Calculated properties

Compound & Case & Functional & Voronoi spin population of the atom [electrons] & Ns↑ − Ns↓ in the atom's PAW sphere [electrons] & Site-projected net spin of p character (PAW sphere) [electrons] & d-orbital spin population in the atom's PAW sphere [electrons] \\
\hline
silicon & Sn_Si-Fe_i associate, charge +1, spin 3/2, about C2v symmetry, nucleus: Fe with 9 Si at 2.42 to 2.79 Å and 1 Sn at 2.76 Å, part of the defect and with the most spin & hybrid DFT (HSE06) & 2.773 & 0.017 & 0.016 & 2.705 \\